Simulation summary

InFeLa₃S₇ [P6₃] by r2SCAN -> modulus of rigidity 25.1 GPa, Young's modulus 65.4 GPa, transverse contraction ratio 0.30, D_calc 4.74 g/cm^3, bulk modulus of elasticity 54.9 GPa, A^U 0.18
In₄HgAs₄Se [R3m] by r²SCAN+rVV10 -> modulus of rigidity 25.0 GPa, Young's modulus 65.7 GPa, transverse contraction ratio 0.31, D_calc 6.09 g/cm^3, bulk modulus of elasticity 58.4 GPa, A^U 0.79
Sc3ZrC2Te2 [P3m1] by r2SCAN -> modulus of rigidity 74.4 GPa, Young's modulus 183 GPa, transverse contraction ratio 0.23, D_calc 5.74 g/cm^3, bulk modulus of elasticity 114 GPa, A^U 0.05
Ba4Nb2TeO12 [R3m] by r2SCAN -> modulus of rigidity 56.7 GPa, Young's modulus 145 GPa, transverse contraction ratio 0.28, D_calc 6.37 g/cm^3, bulk modulus of elasticity 108 GPa, A^U 0.68